| Formula | Symmetry | Method | Total magnetic moment per atom [μB per atom] |
|---|---|---|---|
| Ca2Pd2Ag | #71 | r²SCAN | 0.00 |
| wurtzite LaN | P63mc | r2SCAN+rVV10 | 0.00 |